* Al<sub>2</sub>In<sub>2</sub>PAs<sub>2</sub>Sb (Pmm2): PBEsol+D3(BJ) ΔE<sub>mix</sub> vs. Pmm2 In<sub>4</sub>PAs<sub>2</sub>Sb and Pmm2 Al<sub>4</sub>PAs<sub>2</sub>Sb 11.08 meV per atom